Simulation summary

## CaMgCo2H6 [Fm-3m], element: H
PET-OMat, harmonic (on a structure that the potential relaxed and DFT didn't) results
lowest Γ-point optical phonon frequency from a machine-learned potential (negative if imaginary): 175 cm-1
maximum phonon frequency at Γ from a machine-learned interatomic potential (no NAC): 1472 cm-1
MLIP-predicted frequency of the softest cell-doubling mode (negative for an unstable mode): 137 cm-1
wavenumber of the largest imaginary mode from a machine-learned force field (written as negative, 0 if absent): 0 cm-1
upper limit of the phonon spectrum predicted by an ML potential: 1472 cm-1
average vibrational frequency calculated with a machine-learned force field: 644 cm-1

## RbYBeS3 [Cmcm, orthorhombic]
HSE06 results
computed band gap: 3.54 eV

## InAlS3 [Cc, monoclinic]
DD-RSH-CAM with spin-orbit coupling results
computed band gap: 3.76 eV

## LaSi2 [P6/mmm]
r2SCAN results
formation energy per atom: -0.66 eV/atom
experimental value: LaSi2 (I41/amd): formation enthalpy = -44.4 kcal/mol (298 K)

## SrBi2S4 [R-3m, rhombohedral]
HSE06 results
computed band gap: 1.75 eV

## GaIBr4Cl4 [C2]
PET-MAD, harmonic (on a structure that the potential relaxed and DFT didn't) results
lowest Γ-point optical phonon frequency from a machine-learned potential (negative if imaginary): -29 cm-1
maximum phonon frequency at Γ from a machine-learned interatomic potential (no NAC): 437 cm-1
MLIP-predicted frequency of the softest cell-doubling mode (negative for an unstable mode): -29 cm-1
wavenumber of the largest imaginary mode from a machine-learned force field (written as negative, 0 if absent): -29 cm-1
upper limit of the phonon spectrum predicted by an ML potential: 439 cm-1

## GeSiON2 [Cm, monoclinic]
r2SCAN results
formation energy per atom: -1.24 eV/atom

## Rb2Bi2O5 [Pbam, orthorhombic]
r2SCAN results
crystallographic density Dx: 6.66 g/cm3
energy above the lowest-energy combination of other phases: 65 meV/atom
atomisation energy per atom: 3.54 eV/atom
density of states at the Fermi level: 0.17 per eV per atom